Simulation summary

4H-Cu(10-10) (space group P63/mmc), film thickness 6.7 Å by PBE (remark: doubtful: the k-mesh, or the interpolation on it, may be too coarse) -> density of states within about 0.2 eV of the Fermi level 0.381 states/eV per atom
titanium niobium boride (TiNbB2) (space group Pmn21) by PW91 -> density of states within about 0.2 eV of the Fermi level 0.389 states/eV per atom